When BaAu3Ga2 [Cmcm] is calculated with r2SCAN, the density of states at the Fermi level with spin-orbit coupling is 0.46 per eV per atom.